Simulation summary

A Ga atom (bonded to 4 O; 3.70 Å from the defect) at an O vacancy holding one H (charge +1; as H on metal; the missing O was bonded to 2 Ga and 1 Zn; nearest metals Ga at 1.7 Å, Zn at 1.8 Å, Ga at 2.8 Å, Zn at 3.4 Å and Ga at 3.7 Å) in low-density a-InGaZnO₄ (ρ = 5.24 g/cm³) was studied in r2SCAN (remark: not checked against measurements; a learned potential made the glass; the structure isn't a minimum in HSE06; includes a lasting rearrangement of the glass; without the cell's charged background, about 0.2 eV higher per unit of positive charge; with the core hole its sign may differ), where its initial-state Ga 1s binding-energy shift (relative to its element's mean in the defect-free film) equals -0.01 eV and its initial-state Ga 1s binding-energy shift (relative to the same atom without the defect) equals 0.06 eV.